First-principles data

[DFT-r2SCAN] Sc5Ti4N7 (C2/m), dilute O solute: ΔH_sol(O on N site) = -6.92 eV, E_sol(O_N) at the solubility limit = 0.09 eV, volume change per O atom substituting for N = -1.7 Å3
[DFT-r2SCAN] YZrN₂ (R3̄m), dilute solid solution of oxygen: ΔH_sol(O on N site) = -6.35 eV, E_sol(O_N) at the solubility limit = 0.08 eV, volume change per O atom substituting for N = -1.4 Å3
[DFT-r2SCAN] Y₂WN₂ (P4/nmm), dilute solid solution of oxygen: ΔH_sol(O on N site) = -6.85 eV, E_sol(O_N) at the solubility limit = 0.09 eV, volume change per O atom substituting for N = -2.1 Å3
[DFT-r2SCAN] ScTiN (Cmmm), dilute O solute: ΔH_sol(O on N site) = -6.56 eV, E_sol(O_N) at the solubility limit = 0.44 eV, volume change per O atom substituting for N = -0.7 Å3
[DFT-r2SCAN] Zr₂TiN₃ (I4/mmm), dilute solid solution of oxygen: ΔH_sol(O on N site) = -4.55 eV, E_sol(O_N) at the solubility limit = 0.57 eV, volume change per O atom substituting for N = 0.1 Å3
[DFT-r2SCAN] epsilon-Ti2N (P42/mnm), dilute O solute: ΔH_sol(O on N site) = -5.86 eV, E_sol(O_N) at the solubility limit = 0.08 eV, volume change per O atom substituting for N = -0.3 Å3
[DFT-r2SCAN] ScWN (P4/nmm), dilute O solute: ΔH_sol(O on N site) = -6.15 eV, E_sol(O_N) at the solubility limit = 0.86 eV, volume change per O atom substituting for N = -0.6 Å3
[DFT-r2SCAN] Sc₆Hf₂N₇ (P4₃32), dilute solid solution of oxygen: ΔH_sol(O on N site) = -6.62 eV, E_sol(O_N) at the solubility limit = 0.39 eV, volume change per O atom substituting for N = -1.1 Å3
[DFT-r2SCAN] TiWN₂ (P6₃/mmc), dilute solid solution of oxygen: ΔH_sol(O on N site) = -1.68 eV, E_sol(O_N) at the solubility limit = 1.85 eV, volume change per O atom substituting for N = 0.5 Å3
[DFT-r2SCAN] Ti₅N₆ (C2/m), dilute solid solution of oxygen: ΔH_sol(O on N site) = -2.65 eV, E_sol(O_N) at the solubility limit = 0.35 eV, volume change per O atom substituting for N = 0.4 Å3
[DFT-r2SCAN] Sc₄Ti₃N₅ (P6₃/mmc), dilute solid solution of oxygen: ΔH_sol(O on N site) = -7.42 eV, E_sol(O_N) at the solubility limit = -0.41 eV, volume change per O atom substituting for N = -1.6 Å3
[DFT-r2SCAN] Zr₃₁N₃₂ (Pm3̄m), dilute solid solution of oxygen: ΔH_sol(O on N site) = -3.05 eV, E_sol(O_N) at the solubility limit = 1.16 eV, volume change per O atom substituting for N = 0.1 Å3
[DFT-r2SCAN] Y₆Hf₅N₉ (R3m), dilute solid solution of oxygen: ΔH_sol(O on N site) = -6.39 eV, E_sol(O_N) at the solubility limit = 0.22 eV, volume change per O atom substituting for N = -1.3 Å3
[DFT-r2SCAN] Y4HfN5 (R-3m), dilute O solute: ΔH_sol(O on N site) = -7.08 eV, E_sol(O_N) at the solubility limit = -0.49 eV, volume change per O atom substituting for N = -2.3 Å3
[DFT-r2SCAN] Ti4SiN3 (P63/mmc), dilute O solute: ΔH_sol(O on N site) = -4.29 eV, E_sol(O_N) at the solubility limit = 0.22 eV, volume change per O atom substituting for N = 0.7 Å3
[DFT-r2SCAN] MgTaN₂ (I4₁/amd), dilute solid solution of oxygen: ΔH_sol(O on N site) = -4.66 eV, E_sol(O_N) at the solubility limit = 1.29 eV, volume change per O atom substituting for N = 0.4 Å3
[DFT-r2SCAN] Hf2GeN (P63/mmc), dilute O solute: ΔH_sol(O on N site) = -3.02 eV, E_sol(O_N) at the solubility limit = 2.02 eV, volume change per O atom substituting for N = -1.0 Å3